Task: estimate the DFT (PBEsol) result for the (11-20) facet of BaNa4As2 (space group R-3m, No. 166) (12.5 Å thick).
Answer: electron affinity (EA) 2.92 eV

Q: What does DFT-LDA give for the (010) facet of CuPS (space group Pnma, No. 62) (5.3 Å thick)?
A: The electron affinity (EA) is 3.96 eV.

Q: What does DFT (r2SCAN) give for the (11-20) surface of MgHgZn2Te4 (space group P3m1) (4.4 Å film)?
A: The electron affinity (EA) is 3.11 eV.

Q: What does DFT (r2SCAN) give for the (11-20) facet of ordered In0.75Ga0.25As (space group P3m1, No. 156) (8.4 Å thick)?
A: The electron affinity (EA) is 3.89 eV.

Task: estimate the DFT (PBEsol) result for the (100) facet of Pb7S3Se4 (space group C2/m, No. 12) (8.6 Å thick).
Answer: electron affinity (EA) 4.08 eV

Task: estimate the DFT (r2SCAN) result for the (11-20) surface of SrRuNiO6 (space group P312) (10.0 Å film).
Answer: electron affinity (EA) 5.68 eV

Q: What does DFT (PBEsol) give for the (100) facet of ordered Ga0.2Al0.8As0.2Sb0.8 (space group Imm2, No. 44) (8.6 Å thick)?
A: The electron affinity (EA) is 4.20 eV.

Q: What does HSE06+D3 give for a two-dimensional (2D) nanosheet of SnP2O6F2 (space group P-3, No. 147) (2L)?
A: The electron affinity (EA) is 3.19 eV.